Computed values

ordered In₀.₆₂₅Al₀.₃₇₅P in R3m, #160 (R3m atomic arrangement with 12% mixed pairs) was studied in SevenNet-0 (machine-learned potential), where its energy relative to the R3m order with 25% unlike pairs equals 1.482 meV/atom.